Calculated properties

## AgAuI2 (P42/m)
hybrid DFT (HSE06) results
theoretical E_gap: 3.53 eV

## BrClZr (P21/m), start: r²SCAN
GW (G0W0 from r2SCAN) results
theoretical E_gap: 0.93 eV

## Bi2O2Se3Sr2 (C2/m)
r2SCAN+rVV10 results
theoretical E_gap: 1.42 eV

## (C2H2N4)(Cl2) (P-1)
hybrid DFT (HSE06) results
theoretical E_gap: 2.93 eV

## CoHO2 (Pca21)
hybrid DFT (HSE06) results
theoretical E_gap: 3.64 eV

## Gd2LuPt2 (R-3)
DFT (r2SCAN) results
theoretical E_gap: 0.00 eV

## Ba2GeP4 (I-42d)
DD-r2SCANH with spin-orbit coupling results
theoretical E_gap: 1.46 eV

## Cl6KTa (P312)
DFT (r2SCAN) results
theoretical E_gap: 3.30 eV